Calculated properties

Compound, Case, Method, Remark, Result
tetragonal P4mm BaTiO3(001) slab between two TiN(001) contacts held at the same potential, "17 cation planes thick, ending in BaO, rock-salt TiN strained to fit the film, abrupt single-domain model, at the interface that the polarization points away from", r2SCAN+rVV10, not checked against measurements; the electrode is strained by up to 6.1%, areal density of contacts from the film's O to the electrode's Ti 6.4 per nm²; shortest length of contacts from the film's O to the electrode's Ti 1.81 Å; mean length of contacts from the film's O to the electrode's Ti 1.81 Å; areal density of contacts from the film's Ba to the electrode's Ti 31.8 per nm²; shortest length of contacts from the film's Ba to the electrode's Ti 3.27 Å; mean length of contacts from the film's Ba to the electrode's Ti 3.62 Å
"MFM capacitor at V = 0 (film: Pca21 Hf0.5Zr0.5O2 (001), both electrodes: TiN (111) with Ti termination)", "8 cation planes thick, ordered alloy, rock-salt TiN strained to fit the film, abrupt single-domain model, polarization counted from cubic fluorite, with Ti in place of all the outermost cations at its top interface, polarized away from the top interface, at the interface that the polarization points away from", r2SCAN+rVV10, not checked against measurements; the film became distorted at an interface, areal density of contacts from the film's O to the electrode's Ti 22.7 per nm²; shortest length of contacts from the film's O to the electrode's Ti 2.03 Å; mean length of contacts from the film's O to the electrode's Ti 2.09 Å; areal density of contacts from the film's Ti to the electrode's Ti 22.7 per nm²; shortest length of contacts from the film's Ti to the electrode's Ti 2.85 Å; mean length of contacts from the film's Ti to the electrode's Ti 3.36 Å
"MFM capacitor at V = 0 (film: Pca21 ZrO2 (001), both electrodes: TiN (111) with Ti termination)", "6 cation planes thick, rock-salt TiN strained to fit the film, abrupt single-domain model, polarization counted from cubic fluorite, at the interface that the polarization points toward", r2SCAN+rVV10, not checked against measurements; the film reconstructed here, areal density of contacts from the film's O to the electrode's Ti 22.5 per nm²; shortest length of contacts from the film's O to the electrode's Ti 2.01 Å; mean length of contacts from the film's O to the electrode's Ti 2.16 Å; areal density of contacts from the film's Zr to the electrode's Ti 23.8 per nm²; shortest length of contacts from the film's Zr to the electrode's Ti 2.74 Å; mean length of contacts from the film's Zr to the electrode's Ti 3.24 Å
shorted FeCAP made of (001)-oriented Pca21 ZrO2 and Ti(0001) electrodes, "8 cation planes thick, hcp Ti strained to fit the film, abrupt single-domain model, polarization counted from cubic fluorite, at the interface that the polarization points toward", r2SCAN+rVV10, not checked against measurements; the film became distorted at an interface; the film reconstructed here, areal density of contacts from the film's O to the electrode's Ti 22.5 per nm²; shortest length of contacts from the film's O to the electrode's Ti 2.03 Å; mean length of contacts from the film's O to the electrode's Ti 2.16 Å; areal density of contacts from the film's Zr to the electrode's Ti 26.3 per nm²; shortest length of contacts from the film's Zr to the electrode's Ti 2.90 Å; mean length of contacts from the film's Zr to the electrode's Ti 3.29 Å
"MFM capacitor at V = 0 (film: Pca21 HfO2 (001), both electrodes: TiN (111) with Ti termination)", "4 cation planes thick, rock-salt TiN strained to fit the film, abrupt single-domain model, polarization counted from cubic fluorite, at the interface that the polarization points away from", r2SCAN+rVV10, not checked against measurements, areal density of contacts from the film's O to the electrode's Ti 22.9 per nm²; shortest length of contacts from the film's O to the electrode's Ti 2.06 Å; mean length of contacts from the film's O to the electrode's Ti 2.16 Å; areal density of contacts from the film's Hf to the electrode's Ti 26.7 per nm²; shortest length of contacts from the film's Hf to the electrode's Ti 2.90 Å; mean length of contacts from the film's Hf to the electrode's Ti 3.42 Å
tetragonal P4mm BaTiO3(001) slab between two TiC(001) contacts held at the same potential, "16 cation planes thick, ending in TiO2 below and BaO above, rock-salt TiC strained to fit the film, abrupt single-domain model, polarized away from the top interface, at the interface that the polarization points away from", r2SCAN+rVV10, not checked against measurements; the electrode is strained by up to 8.2%, areal density of contacts from the film's O to the electrode's Ti 6.4 per nm²; shortest length of contacts from the film's O to the electrode's Ti 1.90 Å; mean length of contacts from the film's O to the electrode's Ti 1.90 Å; areal density of contacts from the film's Ba to the electrode's Ti 31.8 per nm²; shortest length of contacts from the film's Ba to the electrode's Ti 3.24 Å; mean length of contacts from the film's Ba to the electrode's Ti 3.49 Å